Simulation summary

r2SCAN+rVV10 gives a ScB2 (11-20)/Ba4As2O (001) junction (remark: this method failed a lab check: work of separation) a work of separation of 1.08 J m⁻². r2SCAN+rVV10 with HSE06 band edges predicts that Ti3AlC2 (0001)/AgTcO4 (101) (remark: this method failed a lab check: a barrier's change between two metals on one substrate) has an E_c − E_F at the interface of 0.0127 eV and an E_F − E_v at the interface of 2.50 eV. r2SCAN+rVV10 gives Pm-3n W(100) on P4/nmm BiOF(001) (remark: this method failed a lab check: work of separation) a work of separation of 1.49 J m⁻². r2SCAN+rVV10 with HSE06 band edges gives a film of WSe2 (0001) on ZnAl2O4 (111) a valence-band offset (WSe2 minus ZnAl2O4) of 0.323 eV and a conduction-band offset (WSe2 minus ZnAl2O4) of -4.30 eV. r2SCAN+rVV10 gives a WSi2 (110)/WN (0001) junction, fit 3 a work of separation of 5.50 J m⁻², a smallest cross-interface atomic separation of 2.46 Å and a Φ(WSi2) − Φ(WN) of -0.939 eV. r2SCAN+rVV10 with HSE06 band edges predicts that Ag (100)/ZnAl2Te4 (100) (remark: this method failed a lab check: a barrier's change between two metals on one substrate) has an E_c − E_F at the interface of 1.07 eV and an E_F − E_v at the interface of 1.13 eV. r2SCAN+rVV10 predicts that a TmTl (100)/Pb2ZrTiO6 (110) [perovskite (100)] junction (remark: this method failed a lab check: work of separation) has a work of separation of 4.42 J m⁻². r²SCAN predicts that Sb3Ru/amorphous HfSiO4 (remark: a learned potential made the glass; this method failed a lab check: effective work function on HfO₂) has a metal gate effective work function of 4.82 eV. r²SCAN gives CaF4Sn (P4/mmm) an epitaxial strain on silicon (001) at the optimal symmetry-conserving lattice match of 2.7 %, a misfit strain for the best simple symmetry-preserving match to Si(001) of 2.7 % and a misfit strain for the best simple lattice match to Si(001) of 2.7 %. a dielectric-dependent hybrid with spin–orbit coupling predicts that the LaScO3/AgSb0.5Ta0.5O3 heterojunction, (001) orientation, at the in-plane lattice constant of KTa0.75Sb0.25O3 (remark: this method failed a lab check: barrier for electrons) has a conduction-band offset (AgSb0.5Ta0.5O3 minus LaScO3) of -2.23 eV. r2SCAN+rVV10 with HSE06 band edges predicts that a film of cubic ZnS (110) on HgCdTe2 (100) [zincblende (110)] has a valence-band offset (ZnS minus HgCdTe2) of -1.26 eV and a conduction-band offset (ZnS minus HgCdTe2) of 1.71 eV. r2SCAN+rVV10 with HSE06 band edges predicts that Ca (111)/Ba2HfS4 (001), fit 2 (remark: this method failed a lab check: a barrier's change between two metals on one substrate) has an E_c − E_F at the interface of -1.08 eV and an E_F − E_v at the interface of 2.70 eV.